First-principles data

AgBiS2 (R-3m) by SevenNet-l3i5 (machine-learned potential) (remark: without LO-TO splitting) => highest phonon wavenumber at q = 0 (without LO–TO splitting) 239 cm^-1
tetragonal FePt₂Ni (No. 123), uniaxial strain ∥ [001]: +1% by SevenNet-0 (machine-learned potential) => E_strain 0.429 meV atom⁻¹, σ (uniaxial, tension positive) 1.058 GPa
tetragonal MgZnTe₂ (No. 115), biaxially strained by +0.8% in the (110) plane by PBE+D3(BJ) => hole effective mass mh* harmonically averaged over directions 0.281 m_0
anatase TiO₂, under 6 GPa by HSE03 => computed Eg^dir 3.764 eV [lab value: TiO2 (anatase, I41/amd) at ambient pressure: smallest direct gap 3.5 eV]